Computed values

1. LaCuPO (R-3m, #166): MACE-MPA-0 (machine-learned potential) formation energy -1.8 eV per atom
2. V3Co (P63/mmc): PET-OMat-S (machine-learned potential) formation energy 0.1 eV per atom
3. Nb3Mo3Ni2 (P4mm): DFT (r2SCAN) formation energy 0.1 eV per atom
4. HfNb₂Cu (P4/mmm, #123): DFT-PBEsol formation energy 0.1 eV per atom